With RPBE on r²SCAN+rVV10 geometries, we obtain for one Sr adatom on free-standing monolayer 1H-MoS₂ with three vacant S columns around one ring (remark: the same calculation in r2SCAN+rVV10 missed its lab check) a transition-state energy for penetration relative to the free atom of 1.13 eV and a transition-state energy for passing through the sheet, relative to an adatom on the pristine sheet of 1.83 eV.

Calculations on Sc adatom on a free-standing 1H-MoTe₂ monolayer with a V_Te2 column vacancy (top and bottom Te of the same column missing) with HSE06+rVV10 on r²SCAN+rVV10 geometries (remark: the same calculation in r2SCAN+rVV10 missed its lab check) yield a transition-state energy for penetration relative to the free atom of -3.98 eV and a transition-state energy for passing through the sheet, relative to an adatom on the pristine sheet of -2.40 eV.

With RPBE on r²SCAN+rVV10 geometries, we obtain for single V atom on freestanding 1T-HfSe₂ monolayer with one Se vacancy in the top Se layer (remark: the same calculation in r2SCAN+rVV10 missed its lab check; may not be converged) a transition-state energy for penetration relative to the free atom of -1.37 eV and a transition-state energy for passing through the sheet, relative to an adatom on the pristine sheet of 1.63 eV.

Calculations on single Zr atom on suspended single-layer GaSe with one V_Se in the top face with rev-vdW-DF2 on r²SCAN+rVV10 geometries (remark: the same calculation in r2SCAN+rVV10 missed its lab check) yield a transition-state energy for penetration relative to the free atom of -2.92 eV and a transition-state energy for passing through the sheet, relative to an adatom on the pristine sheet of 2.30 eV.

Calculations on single Se atom on free-standing h-BN (monolayer), four-atom vacancy of one N and its three neighbours, 6 rim atoms → O with RPBE-D3(0) on r²SCAN+rVV10 geometries (remark: r2SCAN+rVV10 missed the one such barrier measured; partly strain, at r2SCAN+rVV10's lattice constant) yield a transition-state energy for permeation relative to the free atom of 1.48 eV and an energy relative to an adatom on the pristine sheet, at the transition state for passing through of 1.89 eV.

Calculations on Cd adatom on a free-standing 1H-MoTe₂ monolayer with a V_Te2 column vacancy (top and bottom Te of the same column missing) with rev-vdW-DF2 on r²SCAN+rVV10 geometries (remark: the same calculation in r2SCAN+rVV10 missed its lab check; may not be converged) yield a transition-state energy for penetration relative to the free atom of 0.71 eV and a transition-state energy for passing through the sheet, relative to an adatom on the pristine sheet of 0.87 eV.

With HSE06+rVV10 on r²SCAN+rVV10 geometries, we obtain for one V atom on a free-standing 1H-WS₂ monolayer with an S tetravacancy, two adjacent sites vacant in both the top and bottom faces (remark: the same calculation in r2SCAN+rVV10 missed its lab check) a transition-state energy for penetration relative to the free atom of -1.62 eV and a transition-state energy for passing through the sheet, relative to an adatom on the pristine sheet of -0.10 eV.

With r²SCAN+rVV10, we obtain for one Br atom on free-standing graphene with a divacancy whose 4 rim atoms each carry one H (remark: r2SCAN+rVV10 missed the one such barrier measured) a transition-state energy for permeation relative to the free atom of 3.47 eV, an energy relative to ½ Br₂ at the transition state for passing through of 4.62 eV and an energy relative to an adatom on the pristine sheet, at the transition state for passing through of 4.21 eV.

With HSE06+rVV10 on r²SCAN+rVV10 geometries, we obtain for Sc single atom + V_S(top) + V_S(bottom), nearest pair, in free-standing 1T-HfS₂ monolayer (remark: the same calculation in r2SCAN+rVV10 missed its lab check) a transition-state energy for penetration relative to the free atom of -2.62 eV and a transition-state energy for passing through the sheet, relative to an adatom on the pristine sheet of 1.22 eV.

Calculations on lone zirconium atom on a free-standing one-layer 1H-MoSe₂ membrane with one missing Se atom in the top face with r²SCAN+rVV10 (remark: this method missed its lab check; the highest hop lies on one face, not in the crossing) yield a transition-state energy for penetration relative to the free atom of -2.38 eV, an energy relative to bulk Zr at the transition state for passing through of 3.57 eV and a transition-state energy for passing through the sheet, relative to an adatom on the pristine sheet of -0.01 eV.

With r²SCAN+rVV10, we obtain for one C atom on free-standing graphene with a four-atom hole (one C and its three neighbours) (remark: not checked against measurements; roughly relaxed, and needn't be a minimum or a saddle) an energy at the narrowest point of the widest pore, relative to the free atom of -2.61 eV.

With rev-vdW-DF2 on r²SCAN+rVV10 geometries, we obtain for one Ta atom on free-standing pristine monolayer 1H-MoS2, at 6% biaxial tension (remark: the same calculation in r2SCAN+rVV10 missed its lab check; the top is a crossing of two electronic states) a transition-state energy for penetration relative to the free atom of -4.83 eV.

Calculations on an isolated Fe atom on suspended single-layer h-BN containing a hexavacancy whose 6 edge atoms are each passivated by one H with r²SCAN+rVV10 (remark: this method missed its lab check) yield a transition-state energy for penetration relative to the free atom of 0.00 eV and a transition-state energy for passing through the sheet, relative to an adatom on the pristine sheet of 0.39 eV.

Calculations on one H atom on free-standing monolayer h-BN with a six-atom hole (one ring) with r²SCAN+rVV10 (remark: not checked against measurements; roughly relaxed, and needn't be a minimum or a saddle) yield an energy at the narrowest point of the widest pore, relative to the free atom of -0.20 eV.

Calculations on one oxygen atom on free-standing monolayer hexagonal BN with a four-atom pore made by removing one N and its three neighbours with rev-vdW-DF2 on r²SCAN+rVV10 geometries (remark: r2SCAN+rVV10 missed the one such barrier measured; bonds of the sheet break open; partly strain, at r2SCAN+rVV10's lattice constant) yield a transition-state energy for permeation relative to the free atom of -5.15 eV, an energy relative to ½ O₂ at the transition state for passing through of -2.09 eV and an energy relative to an adatom on the pristine sheet, at the transition state for passing through of -3.21 eV.

Calculations on an isolated silicon atom on freestanding graphene with a one-ring, six-atom nanopore whose 6 rim carbons are replaced by oxygen with rev-vdW-DF2 on r²SCAN+rVV10 geometries (remark: r2SCAN+rVV10 missed the one such barrier measured; bonds of the sheet break open; partly strain, at r2SCAN+rVV10's lattice constant) yield a transition-state energy for permeation relative to the free atom of 0.13 eV and an energy relative to an adatom on the pristine sheet, at the transition state for passing through of 0.82 eV.

With rev-vdW-DF2 on r²SCAN+rVV10 geometries, we obtain for single Nb atom on unsupported 1H-phase WSe₂ monolayer with a pore left by removing one W and its full shell of six Se (remark: the same calculation in r2SCAN+rVV10 missed its lab check; the top is a crossing of two electronic states; includes a lasting relaxation of the sheet; the empty opening is metastable) a transition-state energy for penetration relative to the free atom of -8.21 eV and a transition-state energy for passing through the sheet, relative to an adatom on the pristine sheet of -6.23 eV.